{"compound": "amorphous mixed oxide of indium, gallium and zinc in the atomic proportions 3:1:2", "system": "In atom (bonded to 5 O at 2.09 to 2.25 Å), no defects, quench #5", "method": "HSE06 on r2SCAN geometries", "remark": "such values missed their lab check, which had only other elements; a learned potential made the glass", "quadrupole coupling C_Q of ¹¹⁵In [MHz]": 187}
{"compound": "amorphous-phase InGaZnO4", "system": "In atom (bonded to 5 O; to 6 O without the defect; 3.93 Å from the defect) at interstitial H (charge -1; as H on metal; nearest metals Ga at 1.6 Å, Zn at 1.8 Å, Ga at 2.9 Å, In at 3.0 Å and Ga at 3.2 Å)", "method": "DFT-r2SCAN", "remark": "such values missed their lab check, which had only other elements; a learned potential made the glass; usually not the lowest form at this charge", "quadrupole coupling C_Q of ¹¹⁵In [MHz]": -192, "field-gradient asymmetry η": 0.77}
{"compound": "amorphous In-Ga-Zn oxide (In:Ga:Zn = 2:1:1)", "system": "In atom (bonded to 5 O; to 6 O without the defect; 2.45 Å from the defect) at an O vacancy (charge +2; the missing O was bonded to 2 In and 1 Ga; nearest metals In at 2.3 Å, Ga at 2.4 Å, In at 2.4 Å, In at 2.7 Å and Ga at 3.5 Å)", "method": "HSE06 on r2SCAN geometries", "remark": "such values missed their lab check, which had only other elements; a learned potential made the glass; includes a lasting rearrangement of the glass", "quadrupole coupling C_Q of ¹¹⁵In [MHz]": 128}
{"compound": "non-crystalline In-Zn oxide of metal composition In:Zn = 1:3", "system": "In atom (with a share of the trapped electrons; neighbours O at 2.05, 2.12, 2.14 and 2.41 Å; nearest metal Zn at 2.90 Å; 1.98 Å from the defect) at an O vacancy (charge 0; the missing O was bonded to 1 In and 3 Zn; nearest metals Zn at 1.7 Å, Zn at 1.8 Å, In at 2.0 Å, Zn at 2.4 Å and In at 3.3 Å)", "method": "DFT-r2SCAN", "remark": "such values missed their lab check, which had only other elements; a learned potential made the glass", "quadrupole coupling C_Q of ¹¹⁵In [MHz]": 130, "field-gradient asymmetry η": 0.24}